Calculations on disodium zinc pyrophosphate [P42/mnm] with DFT-HSE06 yield a computed minimum vertical gap between the valence and conduction bands of 6.11 eV.